FeWTe2 in P3m1 / r²SCAN+rVV10 / electrons per atom (filled shells, Fe 3d) 7.0 / band centre from the Fermi level (filled shells, Fe 3d) -2.02 eV / electrons per atom (filled shells, W 5d) 5.0 / band centre from the Fermi level (filled shells, W 5d) -2.93 eV / electrons per atom (filled shells, Te 5s) 1.8 / band centre from the Fermi level (filled shells, Te 5s) -11.86 eV
tetragonal C8H9CuF8N4Sb in P4/nmm / r²SCAN+rVV10 / bulk over shear modulus 3.90 / longitudinal sound speed 4.39 km/s / transverse sound speed 1.92 km/s / mean sound speed 2.17 km/s / Debye temperature 299 K / minimum lattice thermal conductivity 0.98 W/(m K)